r2SCAN predicts that Mn at the Σ3 (111)[1-10] symmetric tilt grain boundary in fcc Ir (substituting for Ir 2.2 Å from the boundary plane, one solute atom per 0.77 nm²) (remark: this method missed its lab check) has an energy change on moving the solute from a substitutional site in bulk Ir to the segregation site of -0.11 eV.